According to DFT-r2SCAN, LaZnSbS [R-3m] has a volume per atom of 27.0 Å3/atom.

According to PET-OMAD-S (machine-learned potential), In2AlGaSe4 [P1] (-0.8% biaxial strain in the (010) plane) has a strain energy per atom of 0.577 meV per atom and an avg. in-plane stress (+ = tension) of -0.440 GPa.

At the DFT-PBEsol level, AlInMgSe4 [I-4] shows a ΔHf of -0.83 eV atom⁻¹.

At the revTPSS level, AgYHfMg [P4mm] shows an optical reflectivity at a wavelength of 589 nm of 58.84 %, a refractive index at a wavelength of 589 nm of 2.711, an imaginary refractive index (589 nm) of 3.546, a refractive index at a wavelength of 193 nm of 1.095 and an imaginary refractive index (193 nm) of 1.699.